Formula  Symmetry  Case  Theory  Remark  Result  lab value
CrTiC2  R-3m, no. 166  neutral Ti-on-Cr antisite defect (Ti(Cr)), 28-atom supercell  DFT-LDA  -  density of states within about 0.4 eV of the Fermi energy 0.507 states/eV per atom  -
Be2CaP2  C2/m, no. 12  -  DFT (PBE)  -  lattice parameter along the a axis 6.478 Å; b lattice parameter 3.741 Å; c lattice constant 6.610 Å; ρ 2.489 g/cm3; ⟨dNN⟩ 2.362 Å; average nearest-neighbor distance around P (CN = 4) 2.242 Å  -
GaIn2Sb3  P3m1, no. 156  neutral In-site vacancy (V(In)) (site 1 of 2), 24-atom supercell  DFT-LDA  -  density of states within about 0.4 eV of the Fermi energy 0.374 states/eV per atom  -
HfTiO4  I-4m2  (100) surface, 5.8 Å film  DFT-LDA  -  EA 4.26 eV  -
zinc-blende AlAs  F-43m  (110) surface, 10.0 Å film  MS2  doubtful: it includes the strain energy of another functional's geometry  surface energy 0.90 J m-2  -
L12 Ir3Zr  Pm-3m, no. 221  -  DFT (PBE)  -  lattice parameter along the a axis 3.977 Å; ρ 17.64 g/cm3; ⟨dNN⟩ 2.812 Å; closest atom–atom distance 2.812 Å  a = 3.943 Å (Cu3Au type)
1T-TaS2  -  -  PBE+D3(BJ)  -  density of states within about 0.4 eV of the Fermi energy 0.435 states/eV per atom  -
(111)-oriented Si-I surface  -  hydrogen-terminated film, 12.6 Å thick  DFT (PBEsol)  -  EA 3.88 eV  -